Calculations on monoclinic OsBrCl6 (C2/c) with r2SCAN+rVV10 yield an electron effective mass of 29.00 m_0.
Calculations on triclinic AmTeO5 (P-1) with r²SCAN yield an electron effective mass of 31.00 m_0.
With r2SCAN+U, we obtain for orthorhombic Mg2FeO4 (Cmmm) an electron effective mass of 1.50 m_0.
With r²SCAN, we obtain for AcBiV2O8 (I-4m2) an electron effective mass of 1.70 m_0.